| compound | space group | system | functional | remark | result |
|---|---|---|---|---|---|
| Cu$_{2}$Al$_{3}$ | P$\bar{3}$m1 | off-center Cl on the Al site, Al 2d site | GGA-PBEsol | not checked against measurements; a lower pair with a displaced host atom isn't counted; only metastable, as the same atoms are lower as a pair | ΔEf relative to the most stable Cl site (Cu-rich limit set by E_f = 0 for a native defect) 0.11 eV |
| Al-Re compound Al6Re | Cmcm, orthorhombic | off-center Cl_Re | GGA-PBEsol | not checked against measurements; a lower pair with a displaced host atom isn't counted; may depend on the cell's size | ΔEf relative to the most stable Cl site (Al-rich limit set by E_f = 0 for a native defect) 0.00 eV; ΔEf relative to the most stable Cl site (Re-rich limit set by E_f = 0 for a native defect) 1.89 eV; defect formation energy relative to the lowest-energy Cl site, with chemical potentials halfway between their extremes 0.60 eV |